trigonal indium gallium aluminum phosphide InGaAl2P4 (11-20) (P3m1, #156), 3.9 Å film by PBEsol => surface energy σ 0.7 J m-2